Calculated properties

Task: estimate the PBEsol ΔSCF on HSE06 geometries result for a Hf atom (bonded to 7 O at 2.04 to 2.67 Å; 3.4 Å from the defect's centre; 2.3 Å into the amorphous HfO2 from the SiO2/HfO2 interface nearest the channel's upper face) at an O vacancy (charge +2; 3.5 Å into the amorphous HfO2 from the SiO2/HfO2 interface nearest the channel's upper face) in a stack of HfO2 on Si(110) with an interfacial SiO2 layer (remark: atoms' shifts narrowly missed their lab check; one small model of the interface; includes a wider rearrangement of the stack; atoms move off their sites; the defect has rebonded away from its first site; without the defect, a final state kept from drawing electrons into an empty level; a final state kept from drawing electrons into an empty level; the frozen core made Hf's shifts 21% too large in test molecules).
Answer: Hf 4f CLS vs. the same atom with the defect absent 0.63 eV, initial-state contribution to the Hf 4f core-level shift relative to the same atom without the defect 0.76 eV and final-state relaxation contribution to the Hf 4f BE shift vs. the same atom with no defect -0.13 eV